Experimentally, BiRb3 (Fm-3m) has a density of 4.27 g/cm³ (cubic, X-ray density). r²SCAN+rVV10 predicts that cubic BiRb3 [Fm-3m, #225] has a ρ of 4.40 g cm⁻³, an energy relative to the most stable decomposition products of -97 meV atom⁻¹ and a cohesive energy per atom of 1.74 eV/atom.

r²SCAN+U predicts that TiMnSr4O8 [Cmmm, #65] has a ρ of 5.23 g cm⁻³ and an energy relative to the most stable decomposition products of -11 meV atom⁻¹.